First-principles data

Crystal  Symmetry  Theory  Result
Ag₂BeSnS₄  I4̄2m  r2SCAN  DOS effective mass m_d* of the conduction band 0.22 m0; effective conduction band density of states (300 K) 2.6e+18 cm^-3; gap to the next-higher conduction band 1.71 eV; hole eff. mass 0.96 m0; m*_DOS,h 2.2 m0; N_V (300 K) 8.1e+19 cm^-3
lithium nickel dioxide  P2₁/c  r²SCAN+U  DOS effective mass m_d* of the conduction band 10 m0; effective conduction band density of states (300 K) 8e+20 cm^-3; CB1–CB2 separation within the CBM spin channel 0.00 eV; hole eff. mass 1.4 m0; m*_DOS,h 1.8 m0; N_V (300 K) 6.1e+19 cm^-3
CsCuSe₄  P2₁2₁2₁  r²SCAN+rVV10  DOS effective mass m_d* of the conduction band 5.6 m0; effective conduction band density of states (300 K) 3.3e+20 cm^-3; gap to the next-higher conduction band 0.00 eV; hole eff. mass 4.8 m0; m*_DOS,h 8.1 m0; N_V (300 K) 5.7e+20 cm^-3
FeVMoO₇  P1̄  r²SCAN+U  DOS effective mass m_d* of the conduction band 9.9 m0; effective conduction band density of states (300 K) 7.8e+20 cm^-3; CB1–CB2 separation within the CBM spin channel 0.00 eV; hole eff. mass 13 m0; m*_DOS,h 13 m0; N_V (300 K) 1.1e+21 cm^-3
C₂H₁₀MoN₂O₁₀S₂  C2/c  r²SCAN+U+rVV10  DOS effective mass m_d* of the conduction band 11 m0; effective conduction band density of states (300 K) 9.5e+20 cm^-3; gap to the next-higher conduction band 0.01 eV; hole eff. mass 8.8 m0; m*_DOS,h 7.4 m0; N_V (300 K) 5.1e+20 cm^-3
CaMnSi2O6  C2/c  r²SCAN+U  DOS effective mass m_d* of the conduction band 0.44 m0; effective conduction band density of states (300 K) 7.3e+18 cm^-3; CB1–CB2 separation within the CBM spin channel 1.32 eV; hole eff. mass 5.2 m0; m*_DOS,h 8.8 m0; N_V (300 K) 6.6e+20 cm^-3
RbSbS₂  P1̄  r²SCAN+rVV10  DOS effective mass m_d* of the conduction band 2.7 m0; effective conduction band density of states (300 K) 1.1e+20 cm^-3; gap to the next-higher conduction band 0.04 eV; hole eff. mass 4.9 m0; m*_DOS,h 5.5 m0; N_V (300 K) 3.2e+20 cm^-3
Li2PbRuF8  C2/m  r2SCAN  DOS effective mass m_d* of the conduction band 34 m0; effective conduction band density of states (300 K) 4.9e+21 cm^-3; CB1–CB2 separation within the CBM spin channel 0.07 eV; hole eff. mass 18 m0; m*_DOS,h 13 m0; N_V (300 K) 1.2e+21 cm^-3
Li3Ce3HfS8  R-3m  r2SCAN  DOS effective mass m_d* of the conduction band 0.75 m0; effective conduction band density of states (300 K) 1.6e+19 cm^-3; CB1–CB2 separation within the CBM spin channel 0.25 eV; m*_DOS,h 25 m0; N_V (300 K) 3.2e+21 cm^-3; ΔE to next VB (same spin) 0.02 eV
Ba3La3Ti4NbO18  R3m  r2SCAN  DOS effective mass m_d* of the conduction band 5.6 m0; effective conduction band density of states (300 K) 3.3e+20 cm^-3; gap to the next-higher conduction band 0.00 eV; hole eff. mass 4.3 m0; m*_DOS,h 5.6 m0; N_V (300 K) 3.3e+20 cm^-3
NaPaF₆  Fm3̄m  r2SCAN  DOS effective mass m_d* of the conduction band 42 m0; effective conduction band density of states (300 K) 6.7e+21 cm^-3; gap to the next-higher conduction band 0.57 eV; hole eff. mass 14 m0; m*_DOS,h 26 m0; N_V (300 K) 3.4e+21 cm^-3
C₁₀H₁₂N₂OS₂  P1̄  r²SCAN+rVV10  DOS effective mass m_d* of the conduction band 5.7 m0; effective conduction band density of states (300 K) 3.4e+20 cm^-3; gap to the next-higher conduction band 0.00 eV; hole eff. mass 2.4 m0; m*_DOS,h 4.0 m0; N_V (300 K) 2e+20 cm^-3
EuSi(PO4)2  C2/m  r2SCAN  DOS effective mass m_d* of the conduction band 0.33 m0; effective conduction band density of states (300 K) 4.8e+18 cm^-3; CB1–CB2 separation within the CBM spin channel 1.19 eV; energy offset to the CBM of the other spin channel 0.27 eV; m*_DOS,h 42 m0; N_V (300 K) 6.8e+21 cm^-3
cubic Rb2TiF6  Fm-3m  r2SCAN  DOS effective mass m_d* of the conduction band 36 m0; effective conduction band density of states (300 K) 5.4e+21 cm^-3; gap to the next-higher conduction band 0.00 eV; hole eff. mass 12 m0; m*_DOS,h 28 m0; N_V (300 K) 3.7e+21 cm^-3
La4Bi2O9  P1  r2SCAN  DOS effective mass m_d* of the conduction band 2.3 m0; effective conduction band density of states (300 K) 9e+19 cm^-3; gap to the next-higher conduction band 0.28 eV; hole eff. mass 4.0 m0; m*_DOS,h 5.6 m0; N_V (300 K) 3.4e+20 cm^-3
CaV₄O₈  Cm  r²SCAN+U  DOS effective mass m_d* of the conduction band 4.2 m0; effective conduction band density of states (300 K) 2.1e+20 cm^-3; CB1–CB2 separation within the CBM spin channel 0.11 eV; hole eff. mass 11 m0; m*_DOS,h 11 m0; N_V (300 K) 8.6e+20 cm^-3
CsSbH2Cl8  P-1  r²SCAN+rVV10  DOS effective mass m_d* of the conduction band 2.4 m0; effective conduction band density of states (300 K) 9.2e+19 cm^-3; gap to the next-higher conduction band 3.79 eV; hole eff. mass 6.2 m0; m*_DOS,h 7.5 m0; N_V (300 K) 5.2e+20 cm^-3
WBrCl₃  P1̄  r²SCAN+U+rVV10  DOS effective mass m_d* of the conduction band 6.9 m0; effective conduction band density of states (300 K) 4.6e+20 cm^-3; CB1–CB2 separation within the CBM spin channel 0.09 eV; hole eff. mass 7.9 m0; m*_DOS,h 9.0 m0; N_V (300 K) 6.8e+20 cm^-3
Al₂Si₂O₇  C2/m  r2SCAN  DOS effective mass m_d* of the conduction band 0.43 m0; effective conduction band density of states (300 K) 7e+18 cm^-3; gap to the next-higher conduction band 3.70 eV; hole eff. mass 4.3 m0; m*_DOS,h 9.1 m0; N_V (300 K) 6.8e+20 cm^-3
NbRuSb half-Heusler  -  r2SCAN  DOS effective mass m_d* of the conduction band 0.67 m0; effective conduction band density of states (300 K) 1.4e+19 cm^-3; gap to the next-higher conduction band 1.18 eV; hole eff. mass 0.69 m0; m*_DOS,h 2.8 m0; N_V (300 K) 1.2e+20 cm^-3
RbCd₃Cl₇  C2/m  r²SCAN+rVV10  DOS effective mass m_d* of the conduction band 0.39 m0; effective conduction band density of states (300 K) 6.2e+18 cm^-3; gap to the next-higher conduction band 2.14 eV; hole eff. mass 2.1 m0; m*_DOS,h 4.0 m0; N_V (300 K) 2e+20 cm^-3
YNiSb  F-43m  r2SCAN  DOS effective mass m_d* of the conduction band 2.8 m0; effective conduction band density of states (300 K) 1.2e+20 cm^-3; gap to the next-higher conduction band 2.25 eV; hole eff. mass 0.32 m0; m*_DOS,h 0.98 m0; N_V (300 K) 2.4e+19 cm^-3
Nb₃SI₃Br₃Cl  P3m1  r²SCAN+rVV10  DOS effective mass m_d* of the conduction band 3.8 m0; effective conduction band density of states (300 K) 1.8e+20 cm^-3; gap to the next-higher conduction band 0.78 eV; hole eff. mass 6.8 m0; m*_DOS,h 16 m0; N_V (300 K) 1.6e+21 cm^-3
gadolinium digermanate  P1̄  r2SCAN  DOS effective mass m_d* of the conduction band 0.41 m0; effective conduction band density of states (300 K) 6.6e+18 cm^-3; CB1–CB2 separation within the CBM spin channel 0.26 eV; energy offset to the CBM of the other spin channel 0.02 eV; hole eff. mass 11 m0; m*_DOS,h 5.1 m0